formula, symmetry, functional, remark, energy of formation [eV/atom]
Ag5ClS2, C2/m, rSCAN, doubtful: it includes the strain energy of another functional's geometry, -0.22